amorphous InGaZnO4 generated with a cooling rate of 270 K/ps, Ga atom (neighbours O at 1.84, 1.85, 1.85 and 1.90 Å; nearest metal Ga at 3.05 Å; 4.12 Å from the defect) at an O vacancy (charge +1; the missing O was bonded to 1 In, 1 Ga and 2 Zn; nearest metals Ga at 1.6 Å, Zn at 2.1 Å, In at 2.3 Å, Zn at 2.7 Å and Ga at 3.4 Å) | r2SCAN (remark: a learned potential made the glass; the structure isn't a minimum in HSE06; this form is never the stable one in HSE06) | net s spin on the atom (in its PAW sphere) 0.003 electrons | net p spin on the atom (in its PAW sphere) 0.006 electrons | net d spin on the atom (in its PAW sphere) 0.002 electrons